Simulation summary

Calculations on Cd₂PbS₃ (P3̄m1) with GGA-PBEsol yield an E_form of -0.6 eV per atom.
Calculations on LaCoGeN (P4/nmm) with MACE-MPA-0 (machine-learned potential) yield a min. optical phonon freq. at Γ (imag. as negative) of 80.13 cm⁻¹.